{"compound": "a-In0.65Ge0.22Zn0.13O1.545", "method": "r²SCAN+rVV10", "remark": "a learned potential made the glass", "density d [g/cm³]": 6.21}
{"compound": "a-Sc–O (40 at.% Sc and 60 at.% O)", "system": "interstitial C atom, mean over sites", "method": "HSE06", "remark": "this method missed its lab check; a learned potential made the glass", "0 → -1 charge transition level above the valence band top, atoms fixed in the relaxed structure of charge state 0 [eV]": 4.97, "vertical (Franck–Condon) 0 → -1 transition level below the CBM [eV]": 0.48, "-1 → 0 charge transition level above the valence band top, atoms fixed in the relaxed structure of charge state -1 [eV]": 2.09, "vertical (Franck–Condon) -1 → 0 transition level below the CBM [eV]": 3.39, "-1 → -2 charge transition level above the valence band top, atoms fixed in the relaxed structure of charge state -1 [eV]": 4.92, "vertical (Franck–Condon) -1 → -2 transition level below the CBM [eV]": 0.56}
{"compound": "a-HfYSiOxNy (Hf:Y:Si = 75:20:5, O:N = 65:35)", "method": "r²SCAN", "remark": "a learned potential made the glass", "εs": 23.047}
{"compound": "amorphous Si11Se89", "method": "r²SCAN with HSE06's shift", "remark": "a learned potential made the glass", "refractive index at 1550 nm": 2.460}
{"compound": "a-Zr0.56La0.34Y0.1O1.78", "method": "r²SCAN+rVV10", "remark": "a learned potential made the glass", "volumetric mass density [g/cm³]": 5.707, "Young's modulus of elasticity [GPa]": 117.071, "mean coordination of the cations": 6.578, "mean bond length ⟨d⟩ [angstrom]": 2.284, "energy of formation [eV/atom]": -3.737}
{"compound": "a-As0.05Te0.09Se0.86", "method": "r²SCAN+rVV10", "remark": "a learned potential made the glass; this method failed its lab check; its conductivities tend to be low", "thermal conductivity (Allen-Feldman, 100 K) [W m-1 K-1]": 0.126, "thermal conductivity (Allen-Feldman, 150 K) [W m-1 K-1]": 0.131, "thermal conductivity (Allen-Feldman, 200 K) [W m-1 K-1]": 0.133, "thermal conductivity (Allen-Feldman, 250 K) [W m-1 K-1]": 0.134, "thermal conductivity (Allen-Feldman, 400 K) [W m-1 K-1]": 0.135, "thermal conductivity (Allen-Feldman, 500 K) [W m-1 K-1]": 0.136}
{"compound": "a-Al0.46Ba0.38Hf0.16O1.39", "method": "r²SCAN+rVV10", "remark": "a learned potential made the glass", "harmonic cV at 500 K [J/g·K]": 0.456, "harmonic cV at 600 K [J/g·K]": 0.472}
{"compound": "a-As0.3Te0.09Se0.61", "method": "r²SCAN with HSE06's shift", "remark": "a learned potential made the glass; this method failed a lab check: Tauc gap, between like materials", "theoretical Tauc bandgap Eg [eV]": 1.386}